First-principles data

CuPt-ordered In0.5Ga0.5P (11-20) (8.0 Å slab) was studied in DFT (LDA), where its EA equals 4.2 eV.
Within revPBE+D3, zinc-blende CdTe (110) (11.5 Å slab) is found to have an EA of 3.6 eV. When CdTe (cubic, F-43m) is measured, the electron affinity is 4.28 eV.
monoclinic ordered Mg0.25Cd0.75S0.5Se0.5 (010) (#8) (6.3 Å slab) was studied in DFT-PBEsol, where its EA equals 4.0 eV.
tetragonal HfO2 (100) (#137) (5.3 Å slab) was studied in vdW-DF-cx, where its EA equals 1.9 eV. In experiments on HfO2 (phase not stated), the electron affinity is 2.7 eV.
Within DFT-r2SCAN, trigonal GaAlNAs (11-20) (#156) (5.4 Å slab) is found to have an EA of 4.5 eV.
A free-standing 2D crystal of hexagonal ordered InTe0.5Se0.5 (#186) (2-layer) was studied in r²SCAN+D3(BJ) (remark: doubtful), where its EA equals 4.1 eV.
A free-standing 2D crystal of Zn3Pb2SiCl18 was studied in DFT-PBEsol, where its EA equals 6.1 eV.
tetragonal SiS2 (110) (13.3 Å slab) was studied in DFT (LDA), where its EA equals 4.6 eV.
Within r²SCAN+D3(BJ), a free-standing 2D crystal of orthorhombic Zr2TiSnN4Cl4 (#42) (2-layer) is found to have an EA of 5.1 eV.
Within PBE+rVV10L, tetragonal ordered Ba0.5Sr0.5O (110) (#123) (10.9 Å slab) is found to have an EA of 1.3 eV.
Within DFT-PBEsol, the (11-20) surface of CuPt-ordered Ga2AsSb (R3m) (6.3 Å film) is found to have an EA of 4.7 eV.
Within DFT (LDA), a sheet of ScGeBiTe4 (R3m) (1 layer) (remark: doubtful) is found to have an EA of 4.9 eV.